Simulation summary

Within HISS, (V_O + H) near the interface of β-Ga₂O₃(2̄01) with overlying amorphous Al₂O₃ (site 6.0 Å deep in the β-Ga₂O₃ layer from interface 1) (remark: one site in one model; the passivant doesn't stay bonded at the defect; not checked against measurements) is found to have a detachment energy of hydrogen as a free atom, with the charge state staying at +2 of 1.23 eV.

substitutional C on an O site with added H near the amorphous SiO₂/amorphous InGaZnO₄ interface (depth in a-SiO₂ = 1.2 Å, relative to interface 1) was studied in r2SCAN (remark: one site in one model; includes a wider rearrangement of the stack; an unsure charge correction; its depth differs with its charge; not checked against measurements), where its detachment energy of hydrogen as a free atom, with the charge state staying at +2 equals 1.90 eV.